* Ga7P2As2Sb3 in Cm, Se_Sb defect (site 1 of 3), 1 in 9: PBEsol computed energy gap between occupied and unoccupied states 0.000 eV
* Mg2TiIr5B2 in P4/mbm: r2SCAN+SOC (remark: doubtful) DOS near EF (about ±0.4 eV) 0.217 states/eV per atom
* NbAlF5 in C2/m: r²SCAN unit-cell edge length b 6.818 Å, density 3.929 g/cm³, average nearest-neighbor distance 1.825 Å, average distance from Nb to its 6 nearest neighbors 2.254 Å
* LaCu2Ga3 in P6/mmm, Hg_Ga defect, 1 in 18: r²SCAN DOS near EF (about ±0.4 eV) 0.303 states/eV per atom